crystal, symmetry, case, method, remark, result
TiSnTeSSe₂, -, "2D form, +0.5% biaxial strain in its plane", rSCAN, -, conduction band minimum below the vacuum level 5.66 eV
Mo₃ReS₆Se₂, P6̄m2, +1% uniaxial strain along [1-100], PBE+D3(BJ), -, average DOS within approximately ±0.4 eV of the Fermi level 0.241 states/eV per atom; spin polarisation of the electronic states near the Fermi level 18.28 %; max. atomic spin moment m_s 0.313 Bohr magnetons; energy relative to the unstrained structure 0.774 meV atom⁻¹; uniaxial tensile stress (negative in compression) 1.403 GPa
BiSbSeTe₂, -, 2D form, HSE06@PBE, -, calculated minimum direct energy gap 1.238 eV
AgCuCl2, P3m1, "+2.4% biaxial strain in the (0001) plane, other dimensions held", PET-OMat-S (machine-learned potential), -, frequency of the lowest Γ-point optical mode (negative values denote imaginary frequencies) 11.68 cm^-1
Hg2SeTe, P-4m2, -, Stillinger-Weber (force field), -, mean atomic volume 30.8 A^3/atom
NbZr₂TiO₈, I4̄, -, SevenNet-0 (machine-learned potential), without LO-TO splitting, top zone-centre optical mode 617 cm^-1
ordered Hf₀.₅Ti₀.₅NbCN, P3m1, -1% uniaxial strain along [11-20], DFT-r2SCAN, -, unit cell dimension a 3.071 Å; c 10.72 Å; ρ 8.862 g/cm³; mean nearest-neighbour distance 2.194 Å; shortest Hf–X distance (X in the first shell) 2.227 Å; largest Hf–ligand distance in the first coordination shell 2.280 Å
LuYAl₂O₆, R32, -, DFT-PBEsol, -, calculated band-gap energy 5.30 eV
In₄YSb₃N₈, P3m1, -, DFT-PBEsol, -, calculated band-gap energy 0.00 eV
CdZn, Fd-3m, -, PET-OMat-S (machine-learned potential), -, frequency of the lowest Γ-point optical mode (negative values denote imaginary frequencies) 66.57 cm^-1
HfNiSi, F-43m, -, rSCAN, -, mean atomic volume 15.8 A^3/atom
Sr4VNbO8, Cmmm, -, PBE+U, -, formation enthalpy -3.15 eV atom⁻¹
Ta₂CO, P6̄m2, -, SevenNet-0 (machine-learned potential), -, single-crystal elastic constant C44 36.30 GPa; ν_VRH 0.395; polycrystalline longitudinal elastic wave velocity v_l 4.611 km/s; transverse sound velocity v_t of the polycrystalline aggregate 1.924 km/s; Debye characteristic temperature from elastic data 288.9 K
KLaZr₂O₆, Pmm2, -, DFT-PBE, doubtful, hole conductivity effective mass (directional harmonic mean) 2.105 m_e
NbSiC2, P63mc, at 16 GPa, PET-OMAD-S (machine-learned potential), -, mean atomic volume 11.4 A^3/atom
CSi₉, I4̄, +4.5% shear strain between [100] and [001], Tersoff (force field), -, energy relative to the unstrained structure 8.794 meV atom⁻¹; shear stress 3.592 GPa